{"formula": "SrNiSi", "sg": "P2_13", "xc": "r²SCAN", "Ni 3d electron count per atom (filled states)": 9.0, "band center ε_3d − EF of occupied Ni states [eV]": -2.01, "Si 3p electron count per atom (filled states)": 3.5, "band center ε_3p − EF of occupied Si states [eV]": -2.58}
{"formula": "C26H26Br2N4O2", "sg": "P-1", "xc": "r2SCAN+rVV10", "C 2p electron count per atom (filled states)": 2.8, "occupied C 2p band center relative to the valence band maximum [eV]": -5.04, "H 1s electron count per atom (filled states)": 0.7, "occupied H 1s band center relative to the valence band maximum [eV]": -5.26, "O 2p electron count per atom (filled states)": 4.6, "occupied O 2p band center relative to the valence band maximum [eV]": -3.76}
{"formula": "CaHfNi2Al4", "sg": "Amm2", "xc": "r²SCAN", "Hf 5d electron count per atom (filled states)": 3.1, "band center ε_5d − EF of occupied Hf states [eV]": -2.14, "Ni 3d electron count per atom (filled states)": 8.9, "band center ε_3d − EF of occupied Ni states [eV]": -2.21, "Al 3p electron count per atom (filled states)": 2.5, "band center ε_3p − EF of occupied Al states [eV]": -2.99}
{"formula": "CuMoTeO6", "sg": "P-42_1m", "xc": "r2SCAN+U+rVV10", "Te 5p electron count per atom (filled states)": 1.8, "occupied Te 5p band center relative to the valence band maximum [eV]": -4.45, "O 2p electron count per atom (filled states)": 4.9, "occupied O 2p band center relative to the valence band maximum [eV]": -2.80}
{"formula": "Hf4Ru5Sn", "sg": "P4/mmm", "xc": "r²SCAN", "Sn 5p electron count per atom (filled states)": 2.6, "band center ε_5p − EF of occupied Sn states [eV]": -4.65}
{"formula": "CaPd6Ag6", "sg": "Immm", "xc": "r²SCAN", "Pd 4d electron count per atom (filled states)": 9.5, "band center ε_4d − EF of occupied Pd states [eV]": -2.39, "Ag 4d electron count per atom (filled states)": 9.9, "band center ε_4d − EF of occupied Ag states [eV]": -4.45}
{"formula": "LiTlPbCl4", "sg": "P2_1/m", "xc": "r2SCAN+rVV10", "Cl 3p electron count per atom (filled states)": 5.5, "occupied Cl 3p band center relative to the valence band maximum [eV]": -1.59}
{"formula": "Y2Rh4IrB4", "sg": "Fmmm", "xc": "r²SCAN", "B 2p electron count per atom (filled states)": 2.4, "band center ε_2p − EF of occupied B states [eV]": -4.62}
{"formula": "Co3Pd4", "sg": "C2/m", "xc": "r²SCAN", "Co 3d electron count per atom (filled states)": 7.6, "band center ε_3d − EF of occupied Co states [eV]": -2.79, "Pd 4d electron count per atom (filled states)": 9.3, "band center ε_4d − EF of occupied Pd states [eV]": -3.23}
{"formula": "PdPt10In6", "sg": "C2/m", "xc": "r²SCAN", "In 5p electron count per atom (filled states)": 2.0, "band center ε_5p − EF of occupied In states [eV]": -4.34}
{"formula": "Pd8CuTe2", "sg": "Immm", "xc": "r²SCAN", "Pd 4d electron count per atom (filled states)": 9.3, "band center ε_4d − EF of occupied Pd states [eV]": -2.82, "Cu 3d electron count per atom (filled states)": 9.8, "band center ε_3d − EF of occupied Cu states [eV]": -1.95, "Te 5s electron count per atom (filled states)": 1.7, "band center ε_5s − EF of occupied Te states [eV]": -12.73}
{"formula": "Ir2NiGe", "sg": "Fmmm", "xc": "r²SCAN", "Ge 4p electron count per atom (filled states)": 2.8, "band center ε_4p − EF of occupied Ge states [eV]": -5.33}
{"formula": "orthorhombic TiNiSi", "sg": "Pnma", "xc": "r²SCAN", "Ti 3d electron count per atom (filled states)": 3.0, "band center ε_3d − EF of occupied Ti states [eV]": -2.03, "Ni 3d electron count per atom (filled states)": 8.8, "band center ε_3d − EF of occupied Ni states [eV]": -2.63, "Si 3p electron count per atom (filled states)": 3.3, "band center ε_3p − EF of occupied Si states [eV]": -3.70}
{"formula": "BaIrZn2Al", "sg": "P4/mmm", "xc": "r²SCAN", "Ba 5p electron count per atom (filled states)": 6.0, "band center ε_5p − EF of occupied Ba states [eV]": -14.32, "Ir 5d electron count per atom (filled states)": 8.5, "band center ε_5d − EF of occupied Ir states [eV]": -3.17, "Zn 3d electron count per atom (filled states)": 10, "band center ε_3d − EF of occupied Zn states [eV]": -7.25}
{"formula": "monazite-type praseodymium phosphate", "xc": "r²SCAN", "Pr 5d electron count per atom (filled states)": 1.1, "occupied Pr 5d band center relative to the valence band maximum [eV]": -3.18, "P 3p electron count per atom (filled states)": 1.0, "occupied P 3p band center relative to the valence band maximum [eV]": -4.87, "O 2p electron count per atom (filled states)": 5.0, "occupied O 2p band center relative to the valence band maximum [eV]": -2.51}
{"formula": "tin(II) carbonate", "sg": "Pnma", "xc": "r²SCAN", "O 2p electron count per atom (filled states)": 4.7, "occupied O 2p band center relative to the valence band maximum [eV]": -4.23}
{"formula": "SrAu2Ga", "sg": "R-3m", "xc": "r²SCAN", "Au 5d electron count per atom (filled states)": 9.7, "band center ε_5d − EF of occupied Au states [eV]": -4.87, "Ga 4s electron count per atom (filled states)": 1.5, "band center ε_4s − EF of occupied Ga states [eV]": -6.56, "Ga 4p electron count per atom (filled states)": 2.7, "band center ε_4p − EF of occupied Ga states [eV]": -3.11}
{"formula": "La6Fe", "sg": "Pnma", "xc": "r²SCAN", "La 5d electron count per atom (filled states)": 2.3, "band center ε_5d − EF of occupied La states [eV]": -1.07, "La 4f electron count per atom (filled states)": 0.1, "band center ε_4f − EF of occupied La states [eV]": -0.86, "Fe 3d electron count per atom (filled states)": 6.9, "band center ε_3d − EF of occupied Fe states [eV]": -1.60}
{"formula": "HfNb3C4", "sg": "Pm-3m", "xc": "r²SCAN", "Hf 5d electron count per atom (filled states)": 2.9, "Nb 4d electron count per atom (filled states)": 3.8, "C 2p electron count per atom (filled states)": 3.3, "band center ε_2p − EF of occupied C states [eV]": -4.23}
{"formula": "GeIrTe", "sg": "P21", "xc": "r²SCAN", "Ge 4s electron count per atom (filled states)": 1.6, "occupied Ge 4s band center relative to the valence band maximum [eV]": -8.19, "Ge 4p electron count per atom (filled states)": 2.6, "occupied Ge 4p band center relative to the valence band maximum [eV]": -3.09, "Ir 5d electron count per atom (filled states)": 8.0, "occupied Ir 5d band center relative to the valence band maximum [eV]": -2.92}
{"formula": "Y5Ag2Sb", "sg": "I4/mcm", "xc": "r²SCAN", "Sb 5p electron count per atom (filled states)": 3.9, "band center ε_5p − EF of occupied Sb states [eV]": -3.09}
{"formula": "Li2V6O13", "sg": "C2/m", "xc": "r2SCAN+U", "V 3d electron count per atom (filled states)": 3.0, "band center ε_3d − EF of occupied V states [eV]": -4.23, "O 2p electron count per atom (filled states)": 4.9, "band center ε_2p − EF of occupied O states [eV]": -4.68}
{"formula": "Ca8Pd3Pt2", "sg": "Cmmm", "xc": "r²SCAN", "Pd 4d electron count per atom (filled states)": 9.7, "band center ε_4d − EF of occupied Pd states [eV]": -2.91, "Pt 5d electron count per atom (filled states)": 9.6, "band center ε_5d − EF of occupied Pt states [eV]": -3.05}
{"formula": "PdSnAs", "sg": "F-43m", "xc": "r²SCAN", "Pd 4d electron count per atom (filled states)": 9.2, "band center ε_4d − EF of occupied Pd states [eV]": -3.63, "Sn 5s electron count per atom (filled states)": 1.6, "band center ε_5s − EF of occupied Sn states [eV]": -7.02, "Sn 5p electron count per atom (filled states)": 2.2, "band center ε_5p − EF of occupied Sn states [eV]": -3.61}